First-principles data

Task: estimate the DFT-r2SCAN result for a random solid solution of SrCu0.267Ag0.733SF (space group #129) (remark: The cell didn't keep the structure that is given, since its atoms moved up to 1.4 Å from their sites, so its values are those of a distorted form).
Answer: average Ag–Ag bond length 3.00 Å, mean Ag–Cu bond distance in the given structure 3.04 Å, mean Ag–S bond distance in the given structure 2.75 Å, average Cu–Cu bond length 2.56 Å and mean Cu–S bond distance in the given structure 2.84 Å

Task: estimate the DFT-r2SCAN result for a random solid solution of Sn0.067Zn0.933S (space group #216) (remark: The cell didn't keep the structure that is given, since its atoms moved up to 1.4 Å from their sites and the atoms of one kind of site moved 0.31 Å together, so its values are those of a distorted form).
Answer: mean Zn–S bond distance in the given structure 2.34 Å and mean Sn–S bond distance in the given structure 2.74 Å

Task: estimate the r2SCAN+rVV10 result for a random alloy of Pb0.5Sc0.5Se (space group Fm-3m) (remark: The cell didn't keep the structure that is given, since its atoms moved up to 2.3 Å from their sites and it was strained by 11%, so its values are those of a distorted form).
Answer: mean Pb–Se bond distance in the given structure 3.55 Å and mean Sc–Se bond distance in the given structure 2.86 Å

Task: estimate the DFT-r2SCAN result for a random alloy of LaCu0.5Ga0.5O3 (space group R-3c) (remark: The cell didn't keep the structure that is given, since the atoms of one kind of site moved 0.19 Å together, so its values are those of a distorted form).
Answer: mean Cu–O bond distance in the given structure 1.97 Å and mean Ga–O bond distance in the given structure 1.97 Å

Task: estimate the r2SCAN+rVV10 result for a random solid solution of Y0.5Ge0.5Te (space group #225) (remark: The cell didn't keep the structure that is given, since its atoms moved up to 1.8 Å from their sites, so its values are those of a distorted form).
Answer: mean Ge–Te bond distance in the given structure 3.25 Å and mean Y–Te bond distance in the given structure 3.14 Å

Q: What does r2SCAN+rVV10 give for a random solid solution of Ca2.667Sr0.333SiO (space group #62) (remark: The cell didn't keep the structure that is given, since the atoms of one kind of site moved 0.18 Å together, so its values are those of a distorted form)?
A: The mean Sr–O bond distance in the given structure is 2.46 Å and the mean Ca–O bond distance in the given structure is 2.36 Å.

Task: estimate the DFT-r2SCAN result for a random alloy of In0.75Bi0.25N (space group P63mc) (remark: The cell didn't keep the structure that is given, since its atoms moved up to 1.4 Å from their sites, so its values are those of a distorted form).
Answer: mean In–N bond distance in the given structure 2.18 Å and mean Bi–N bond distance in the given structure 2.38 Å

Q: What does DFT-r2SCAN give for a random solid solution of SnS0.738O1.262 (space group #136) (remark: The cell didn't keep the structure that is given, since its atoms moved up to 1.6 Å from their sites, so its values are those of a distorted form)?
A: The mean Sn–O bond distance in the given structure is 2.23 Å and the mean Sn–S bond distance in the given structure is 2.59 Å.